First-principles data

* a-InGaZnO<sub>4</sub> (low density, 5.24 g/cc), Ga atom (bonded to 4 O at 1.81 to 1.86 Å) (the lower in coupling of 2 such), defect-free, quenched sample 8: LAK on r2SCAN geometries (remark: such values missed their lab check; a learned potential made the glass) gallium-71 quadrupolar coupling C_Q -7.0 MHz